Task: estimate the r2SCAN with semicore states result for an O atom (bonded to 1 In and 3 Zn at 1.93 to 2.13 Å) in amorphous InGaZnO_x (In/Ga/Zn molar ratio 1/1/2) (sample 7, generated by quenching, no defect introduced) (remark: such values missed their lab check; a learned potential made the glass).
Answer: C_Q(¹⁷O) 2.07 MHz

Q: What does r²SCAN give for an O atom (bonded to 2 Ga and 1 Zn; 3.07 Å from the defect) at interstitial H (charge +1; as a hydroxyl; nearest metals Ga at 2.3 Å, Ga at 2.4 Å, Ga at 2.6 Å, Zn at 2.6 Å and Zn at 3.0 Å) in a-Ga-Zn-O (cation ratio Ga:Zn = 2:1) (remark: such values missed their lab check; a learned potential made the glass)?
A: The C_Q(¹⁷O) is 5.47 MHz and the electric field gradient asymmetry parameter is 0.16.

Q: What does HSE06 on r2SCAN geometries give for an O atom (bonded to 2 In and 1 Zn; 3.42 Å from the defect) at interstitial H (charge -1; as a hydroxyl; nearest metals Zn at 2.6 Å, In at 2.9 Å, In at 2.9 Å, Ga at 3.0 Å and In at 3.1 Å) in amorphous In-Ga-Zn oxide (In:Ga:Zn = 3:1:1) (remark: such values missed their lab check; a learned potential made the glass; it may ionize in a larger cell; metals trap two of the electrons, and in HSE06 such forms are almost never as stable as charge +1)?
A: The C_Q(¹⁷O) is 5.89 MHz.

Task: estimate the HSE06 on r2SCAN geometries result for an O atom (of a hydroxyl; neighbours In at 2.22 Å (which has 6 O), In at 2.25 Å (6 O), In at 2.27 Å (6 O); H at 0.985 Å; 0.98 Å from the defect) at interstitial H (charge +1; as a hydroxyl; nearest metals In at 2.4 Å, In at 2.7 Å, In at 2.8 Å, In at 2.9 Å and In at 3.7 Å) in amorphous In₂O₃ (remark: such values missed their lab check; a learned potential made the glass).
Answer: C_Q(¹⁷O) -4.44 MHz and electric field gradient asymmetry parameter 0.28

Task: estimate the r²SCAN result for an O atom (bonded to 3 Ga; 1.94 Å from the defect) at an O vacancy with one H 4.1 Å away (charge +1; as H on metal; the missing O was bonded to 3 Ga; the metals nearest to the vacant site are Ga at 2.2 Å, Ga at 2.6 Å, Ga at 2.9 Å, Ga at 3.1 Å and Ga at 3.1 Å) in a-In-Ga-O (cation ratio In:Ga = 1:5) (remark: such values missed their lab check; a learned potential made the glass).
Answer: C_Q(¹⁷O) 5.54 MHz and electric field gradient asymmetry parameter 0.22

Task: estimate the HSE06 on r2SCAN geometries result for an O atom (bonded to 2 Ga and 1 Zn; 2.71 Å from the defect) at an O vacancy (charge 0; the missing O was bonded to 2 Ga and 1 Zn; nearest metals Ga at 0.9 Å, Ga at 2.0 Å, Zn at 2.2 Å, Zn at 2.9 Å and Ga at 3.2 Å) in amorphous In-Ga-Zn oxide (In:Ga:Zn = 2:3:1) (remark: such values missed their lab check; a learned potential made the glass; includes a lasting rearrangement of the glass).
Answer: C_Q(¹⁷O) 4.87 MHz

Q: What does r²SCAN give for an O atom (bonded to 2 In and 1 Ga; 2.75 Å from the defect) at an O vacancy holding one H (charge +1; as H on metal; the missing O was bonded to 1 In, 1 Ga and 1 Zn; nearest metals Ga at 1.7 Å, Zn at 1.8 Å, In at 2.3 Å, Zn at 3.4 Å and In at 3.5 Å) in amorphous In-Ga-Zn oxide (In:Ga:Zn = 5:1:3) (remark: such values missed their lab check; a learned potential made the glass)?
A: The C_Q(¹⁷O) is 5.34 MHz and the electric field gradient asymmetry parameter is 0.24.

Q: What does HSE06 on r2SCAN geometries give for an O atom (bonded to 3 In and 1 Zn; to 4 In and 1 Zn without the defect; 3.64 Å from the defect) at interstitial H (charge -1; as a hydroxyl; nearest metals Zn at 2.3 Å, Zn at 2.4 Å, In at 3.0 Å, Ga at 3.0 Å and In at 3.0 Å) in amorphous InGaZnO4 (cooled at 270 K/ps) (remark: such values missed their lab check; a learned potential made the glass; metals trap two of the electrons, and in HSE06 such forms are almost never as stable as charge +1)?
A: The C_Q(¹⁷O) is 4.42 MHz.